DFT results

o-HfO2 (Pca2_1), complex of a native oxygen interstitial and substitutional zirconium on the hafnium site, charge 0, at a 3-fold site of O, C1 symmetry, atom: the defect's O, with 1 O, 3 Hf and 1 Zr as neighbours; DFT (r2SCAN); on-site IFC along the stiffest principal axis (rest of the lattice fixed): 34.3 eV/Å²; middle eigenvalue of the on-site force-constant matrix with all other atoms held fixed: 15.3 eV/Å²; on-site force constant along the softest direction (all other atoms fixed): 5.36 eV/Å²
In2O3 in the amorphous state, O atom (bonded to 3 In; 2.61 Å from the defect) at interstitial H (charge +1; as a hydroxyl; nearest metals In at 2.6 Å, In at 2.6 Å, In at 2.6 Å, In at 2.7 Å and In at 2.8 Å); LAK on r²SCAN geometries (remark: such values missed their lab check; a learned potential made the glass); nuclear quadrupole coupling constant C_Q of ¹⁷O: 3.54 MHz